Nb2VCN2 (No. 156), neutral vanadium vacancy (next to 3 C and 3 N), supercell size: 48 atoms, reference: pure elements; r2SCAN; energy of formation: 3.95 eV
In6AlAs4Sb3 (R3m), neutral In vacancy (site 1 of 6), 42-atom cell, from the pure elements; r²SCAN+D3(BJ)-ATM (remark: doubtful: it includes the strain energy of another functional's geometry); energy of formation: 2.55 eV
Sr2H2BrI (No. 99), neutral bromine interstitial, supercell size: 24 atoms, reference: pure elements; LDA (remark: doubtful: it includes the strain energy of another functional's geometry); energy of formation: -0.38 eV
PtPd3Ga4 (No. 146), neutral palladium on the platinum site, supercell size: 32 atoms, reference: pure elements; HSE06 (remark: doubtful: it includes the strain energy of another functional's geometry); energy of formation: 0.07 eV
SrBi2Al2O7 (R32), neutral O vacancy (2-fold site), 48-atom cell, from the pure elements; LDA (remark: doubtful: it includes the strain energy of another functional's geometry); energy of formation: 6.26 eV
In2AlTe4 (I-42m), neutral Te vacancy, 28-atom cell, from the pure elements; TM (remark: doubtful: it includes the strain energy of another functional's geometry); energy of formation: 1.04 eV
Sr4Mg3Al (No. 123), neutral magnesium on the strontium site (8-fold site), supercell size: 32 atoms, reference: pure elements; AM05 (remark: doubtful: it includes the strain energy of another functional's geometry); energy of formation: 0.76 eV
Nb2Pd9Sb (P4/mmm), neutral C interstitial, 24-atom cell, from the pure elements; r²SCAN+SOC (remark: doubtful: it includes the strain energy of another functional's geometry); energy of formation: 1.58 eV
Mg2Ir5CoB2 (No. 127), neutral hydrogen interstitial, supercell size: 40 atoms, reference: pure elements; MACE-MPA-0 (machine-learned potential); energy of formation: 0.16 eV
HfAs (R3m), neutral C interstitial, 28-atom cell, Hf-rich; r²SCAN+SOC (remark: doubtful: it includes the strain energy of another functional's geometry); energy of formation: 2.79 eV
ZrTi4S10 (No. 164), neutral oxygen interstitial, supercell size: 45 atoms, reference: pure elements; HSE06+D3(BJ) (remark: doubtful: it includes the strain energy of another functional's geometry); energy of formation: -0.92 eV
Co3Cu3Te8 (No. 166), neutral cobalt vacancy, supercell size: 28 atoms, reference: pure elements; PBEsol; energy of formation: 1.25 eV
Mg3Pd4Sb (R-3m), neutral Sb vacancy, 32-atom cell, from the pure elements; HSE06 (remark: doubtful: it includes the strain energy of another functional's geometry); energy of formation: 2.52 eV
Ga6Al2P5Sb3 (No. 160), neutral gallium on the aluminum site (site 2 of 2), supercell size: 48 atoms, reference: pure elements; r2SCAN; energy of formation: 0.11 eV
Ba2AgAuSb2 (No. 187), neutral gold vacancy, supercell size: 24 atoms, reference: pure elements; rSCAN (remark: doubtful: it includes the strain energy of another functional's geometry); energy of formation: 0.94 eV
Ba2LaYSe4 (No. 10), neutral yttrium on the barium site (site 2 of 2), supercell size: 32 atoms, reference: pure elements; PET-MAD-S 1.6 (machine-learned potential); energy of formation: 1.00 eV
Au2Cu3InSn6 (No. 148), neutral indium on the gold site, supercell size: 24 atoms, reference: pure elements; rev-vdW-DF2 (remark: doubtful: it includes the strain energy of another functional's geometry); energy of formation: 0.90 eV
Ru3NiAl6 (No. 38), neutral aluminum vacancy (site 2 of 6), supercell size: 30 atoms, reference: pure elements; PBEsol; energy of formation: 2.27 eV
SnB2TiO6 (No. 148), neutral oxygen interstitial, supercell size: 40 atoms, reference: pure elements; r2SCAN; energy of formation: -0.85 eV
LaYSc2O6 (No. 31), neutral lanthanum vacancy, supercell size: 40 atoms, reference: pure elements; SevenNet-l3i5+D3(BJ) (machine-learned potential); energy of formation: 12.32 eV
NbAu2Zn3 (No. 123), neutral zinc vacancy (next to 8 Au and 4 Zn), supercell size: 24 atoms, reference: pure elements; PBEsol; energy of formation: 0.72 eV
Sr5BiAs2 (I4/mcm), neutral As vacancy, 32-atom cell, from the pure elements; HSE06 (remark: doubtful: it includes the strain energy of another functional's geometry); energy of formation: 3.58 eV
In2Al5P4As3 (No. 160), neutral phosphorus on the aluminum site (site 1 of 5), supercell size: 42 atoms, reference: pure elements; r²SCAN+rVV10 (remark: doubtful: it includes the strain energy of another functional's geometry); energy of formation: 3.22 eV
CsAuTe (No. 51), neutral gold on the cesium site, supercell size: 24 atoms, reference: pure elements; PBEsol; energy of formation: 2.81 eV
Sn7Ge9 (P3m1), neutral Sn vacancy (site 7 of 7), 48-atom cell, Ge-rich; PET-OMat-S (machine-learned potential); energy of formation: 1.82 eV
Na3AuIn2 (No. 227), neutral indium vacancy, supercell size: 24 atoms, reference: pure elements; mBEEF (remark: doubtful: it includes the strain energy of another functional's geometry); energy of formation: 1.04 eV
TiCo7 (No. 225), neutral cobalt vacancy (next to 12 Co), 32-atom cell, Ti-rich growth conditions; GAM (remark: doubtful: it includes the strain energy of another functional's geometry); energy of formation: 3.00 eV
copper mercury iodide (No. 111), neutral mercury on the iodine site, supercell size: 28 atoms, reference: pure elements; r²SCAN+D3(BJ)-ATM; energy of formation: 1.86 eV
Ni5Ga6 (C2/m), neutral O interstitial, 33-atom cell, Ni-rich; GAM (remark: doubtful: it includes the strain energy of another functional's geometry); energy of formation: 0.30 eV
Bi4Sb2SeTe8, neutral Se-on-Sb antisite in a sheet, 30-atom cell, from the pure elements; PET-OMat-S (machine-learned potential); energy of formation: 1.18 eV
BaCa4Zn (No. 123), neutral boron interstitial, supercell size: 24 atoms, reference: pure elements; SOGGA (remark: doubtful: it includes the strain energy of another functional's geometry); energy of formation: 1.14 eV
RuPt4NiGe4 (No. 38), neutral germanium vacancy (next to 2 Ni, 4 Pt and 2 Ru), supercell size: 30 atoms, reference: pure elements; TM (remark: doubtful: it includes the strain energy of another functional's geometry); energy of formation: 2.67 eV